First-principles data

Q: What does revPBE give for the (111) surface of K2MoCl6 (Fm-3m) (22.5 Å film)?
A: The work function φ is 5.0 eV.

Q: What does PBE+D3 give for the (11-20) surface of Ca2SbCl (P3m1) (9.2 Å film)?
A: The ionization potential is 4.1 eV.

Task: estimate the PET-OMAD-S (machine-learned potential) result for the (10-10) surface plane of MoN2V (No. 164) (slab thickness = 4.8 Å).
Answer: surface formation energy 2.0 J/m2

Task: estimate the LDA result for zincblende Si0.5Ge0.5.
Answer: average volume per atom 21 A^3/atom

Q: What does PBEsol give for the (100) surface of MgZn4SeTe4 (Imm2) (4.4 Å film) (remark: doubtful: it includes the strain energy of another functional's geometry)?
A: The surface formation energy is 0.4 J/m2.

Task: estimate the WC result for the (001) surface plane of TiN (titanium nitride) (slab thickness = 14.9 Å).
Answer: N(E) within ~0.2 eV of E_F 0.466 states/eV per atom

Q: What does PBE give for VWN2 (Pmm2)?
A: The N(E) within ~0.4 eV of E_F is 0.464 states/eV per atom, the shear modulus (VRH average) is 225.1 GPa, the modulus of elasticity (Hill average) is 555.6 GPa and the ν_H is 0.234.

Task: estimate the CHGNet 0.3.0 (machine-learned potential) result for the (110) surface plane of face-centered cubic hafnium (slab thickness = 18.7 Å).
Answer: surface formation energy 1.5 J/m2

Task: estimate the LAK result for a Zn_Li center in alpha-BiLi (dopant: Zn, 25%).
Answer: N(E) within ~0.4 eV of E_F 0.343 states/eV per atom

Task: estimate the PBE+D3(BJ) result for the (0001) surface plane of β-silicon nitride (No. 176) (slab thickness = 5.9 Å).
Answer: E_vac − E_CBM 3.9 eV
In experiments on Si3N4 (amorphous), the electron affinity is 2.1 eV.

Task: estimate the PBE+D3 result for an ultrathin sheet of ordered InSe0.5S0.5.
Answer: computed maximum gap around the Fermi energy 1.469 eV and computed electronic gap between occupied and empty levels 1.469 eV

Task: estimate the PBE result for Pb3Sn (No. 8).
Answer: N(E) within ~0.4 eV of E_F 0.299 states/eV per atom

Q: What does LAK give for a Cu_Pd center in delafossite CoO2Pd (dopant: Cu, 25%)?
A: The N(E) within ~0.4 eV of E_F is 0.185 states/eV per atom.

Q: What does PBE+D3(BJ) give for a Cl_S center (site 4 of 5) in Hf2S5SeZr (No. 156) (1 out of 20)?
A: The a-axis lattice constant is 3.619 angstrom, the cell length c is 17.45 angstrom, the average of the 3 shortest interatomic distances from the doping site is 2.645 angstrom and the volume change per atom is -0.239 %.

Task: estimate the vdW-DF-cx result for Co2NiRuSi8 (No. 65).
Answer: N(E) within ~0.4 eV of E_F 0.334 states/eV per atom

Q: What does r²SCAN give for a neutral V_In center (next to 1 P and 3 Sb) in ordered InP0.5Sb0.5 (No. 156) (36-site supercell, all Δμ = 0 relative to the elemental phases)?
A: The E_form is 2.3 eV.

Task: estimate the PBE result for the (10-10) surface plane of BPt2 (No. 194) (slab thickness = 5.1 Å).
Answer: surface formation energy 1.1 J/m2

Task: estimate the PBE result for a Nb_W center in MgCu2-type W2Zr (1 out of 16).
Answer: N(E) within ~0.4 eV of E_F 0.536 states/eV per atom

Q: What does PBEsol give for the (11-20) surface plane of AgIrLa2Sb2 (No. 160) (slab thickness = 9.5 Å)?
A: The ionization potential is 3.7 eV.

Task: estimate the r²SCAN+rVV10 result for the (001) surface plane of CrB-type nickel monoboride (slab thickness = 10.4 Å) (remark: doubtful: it includes the strain energy of another functional's geometry).
Answer: surface formation energy 3.0 J/m2

Task: estimate the PET-OMAD-S+D3(BJ) (machine-learned potential) result for a Te_As center in chalcopyrite magnesium silicon arsenide (1 out of 16).
Answer: substitution energy 0.3 eV

Q: What does PBE give for a neutral Si_Ge center in CGe3Si4 (No. 215) (32-site supercell)?
A: The average displacement of first-nearest-neighbor atoms away from the defect site is -0.043 angstrom and the maximum displacement of a host atom from its unrelaxed position is 0.043 angstrom.

Q: What does PBEsol give for a neutral V_O center in 2H delafossite copper aluminum oxide (32-site supercell)?
A: The computed maximum gap around the Fermi energy is 1.756 eV and the computed electronic gap between occupied and empty levels is 1.756 eV.

Q: What does PBE give for the (001) surface plane of orthorhombic copper(II) sulfide (No. 63) (slab thickness = 13.7 Å)?
A: The work function φ is 3.7 eV.

Q: What does PBEsol give for the (010) surface plane of AlAs2Ga4InP4 (No. 8) (slab thickness = 17.8 Å)?
A: The ionization potential is 5.2 eV.

Q: What does PET-MAD-S 1.6 (machine-learned potential) give for an ultrathin sheet of ordered Hf0.5Zr0.5Se0.75S0.25Te?
A: The ΔE_mix vs. isostructural 2D HfZrSe2Te2 and 2D HfZrS2Te2 is 0.176 meV atom⁻¹.

Q: What does PBEsol give for CdFNZn (No. 156)?
A: The a-axis lattice constant is 3.392 angstrom, the cell length c is 5.899 angstrom, the crystallographic density D_x is 5.955 g/cm^3, the average nearest-neighbor distance ⟨d_NN⟩ is 2.090 angstrom and the shortest interatomic distance is 1.979 angstrom.

Q: What does LDA give for the (11-20) surface of ZrMoN2 (P-6m2) (4.4 Å film)?
A: The N(E) within ~0.2 eV of E_F is 0.751 states/eV per atom.

Q: What does LDA give for a neutral V_In center in L12 InLa3 (32-atom cell, In-rich growth conditions) (remark: doubtful: it includes the strain energy of another functional's geometry)?
A: The E_form is 2.9 eV.

Q: What does PBE+D3 give for a neutral V_Te center (next to 2 Bi) in BiSb3Te6 (No. 8) (30-site supercell, all Δμ = 0 relative to the elemental phases) (remark: doubtful: it includes the strain energy of another functional's geometry)?
A: The E_form is 1.0 eV.

Q: What does rVV10 give for a sheet of MnSb2F12 (P-1) (1 layer)?
A: The magnetization M is 0.3 Bohr magnetons per atom.

Q: What does r²SCAN+rVV10+SOC give for the (010) surface plane of InI (indium(I) iodide) (No. 63) (slab thickness = 18.7 Å)?
A: The E_vac − E_CBM is 3.2 eV.